DFT results

Compound, System, Method, Remark, net number of Ru atoms deposited per unit area per cycle at 100 °C [atoms/nm²], net number of Ru atoms deposited per unit area per cycle at 200 °C [atoms/nm²], net number of Ru atoms deposited per unit area per cycle at 300 °C [atoms/nm²], net number of Ru atoms deposited per unit area per cycle at 400 °C [atoms/nm²]
Ru(acac)3-based thermal ALD of ruthenium on ruthenium (0001) with CH3CH(CH3)OH as the reactant gas, "doses: 10 Pa for 2 s then 100 Pa for 10 s, with 5 s purges, acac: acetylacetonate", a mean-field microkinetic model on RPBE//rev-vdW-DF2 (worse than guessing on published processes), "this model missed its lab check; the model has no sink for the precursor's carbon, so any that stays limits growth; no growth of Ru; that may be false, as this functional puts deposition too far uphill", 0.00, 0.00, 0.00, 0.00